Computed values

We ran r²SCAN+rVV10 on Ga3AsSe3 (Cm) and found that its electrons per atom (filled shells, Ga 4s) is 1.0, its band centre from the valence band top (filled shells, Ga 4s) is -7.61 eV, its electrons per atom (filled shells, Ga 4p) is 1.8, its electrons per atom (filled shells, As 4s) is 1.4, its band centre from the valence band top (filled shells, As 4s) is -11.35 eV and its electrons per atom (filled shells, As 4p) is 3.7.
When beta-Au7Ga2 is calculated with DFT-r2SCAN, the electrons per atom (filled shells, Au 5d) is 9.7, the band centre from the Fermi level (filled shells, Au 5d) is -4.70 eV, the electrons per atom (filled shells, Ga 4s) is 1.4, the band centre from the Fermi level (filled shells, Ga 4s) is -6.76 eV, the electrons per atom (filled shells, Ga 4p) is 2.5 and the band centre from the Fermi level (filled shells, Ga 4p) is -4.42 eV.
We ran r²SCAN+rVV10 on C13H14N6O2 (P-1) and found that its electrons per atom (filled shells, N 2p) is 3.2 and its band centre from the valence band top (filled shells, N 2p) is -4.73 eV.
We ran DFT-r2SCAN on YRhAs (P-62m) and found that its electrons per atom (filled shells, As 4p) is 3.7 and its band centre from the Fermi level (filled shells, As 4p) is -4.15 eV.
We ran DFT-r2SCAN on caesium ozonide (CsO3) (P21/c) and found that its electrons per atom (filled shells, Cs 5p) is 6.0, its band centre from the valence band top (filled shells, Cs 5p) is -7.01 eV, its electrons per atom (filled shells, O 2p) is 4.0 and its band centre from the valence band top (filled shells, O 2p) is -3.81 eV.
We ran DFT-r2SCAN on Fe4Co2GeSi (P-4m2) and found that its electrons per atom (filled shells, Fe 3d) is 6.9, its band centre from the Fermi level (filled shells, Fe 3d) is -2.55 eV, its electrons per atom (filled shells, Co 3d) is 8.0, its band centre from the Fermi level (filled shells, Co 3d) is -2.30 eV, its electrons per atom (filled shells, Ge 4s) is 1.4 and its band centre from the Fermi level (filled shells, Ge 4s) is -10.27 eV.
When C2H7CeO8S (P-1) is calculated with r²SCAN+rVV10, the electrons per atom (filled shells, C 2p) is 2.4, the band centre from the valence band top (filled shells, C 2p) is -7.29 eV, the electrons per atom (filled shells, O 2p) is 4.8, the band centre from the valence band top (filled shells, O 2p) is -5.94 eV, the electrons per atom (filled shells, S 3p) is 1.2 and the band centre from the valence band top (filled shells, S 3p) is -8.90 eV.
When PbMnCr2O8 (C2/m) is calculated with r²SCAN+U, the electrons per atom (filled shells, Pb 6s) is 1.9, the band centre from the valence band top (filled shells, Pb 6s) is -5.99 eV, the electrons per atom (filled shells, Pb 6p) is 0.7, the band centre from the valence band top (filled shells, Pb 6p) is -4.33 eV, the electrons per atom (filled shells, Mn 3d) is 5.1 and the band centre from the valence band top (filled shells, Mn 3d) is -2.34 eV.